{"compound": "TiNbZn4", "space_group": "F-43m, no. 216", "system": "neutral zinc vacancy, 24-atom supercell", "method": "HSE06 hybrid DFT", "D(E) averaged from about 0.4 eV below to about 0.4 eV above E_F [states/eV per atom]": 0.705}
{"compound": "Mg2ZrRh", "space_group": "F-43m", "system": "In substituting for Mg (next to 4 Mg and 4 Zr), 1 in 16", "method": "optB88-vdW", "D(E) averaged from about 0.4 eV below to about 0.4 eV above E_F [states/eV per atom]": 0.791}
{"compound": "Ni6In2N", "space_group": "Fm-3m, no. 225", "method": "HSE06 hybrid DFT", "D(E) averaged from about 0.4 eV below to about 0.4 eV above E_F [states/eV per atom]": 0.309}
{"compound": "La5Si3O", "space_group": "Fmmm, no. 69", "system": "neutral lanthanum vacancy (14-fold site), 36-atom supercell", "method": "HISS", "D(E) averaged from about 0.4 eV below to about 0.4 eV above E_F [states/eV per atom]": 0.526}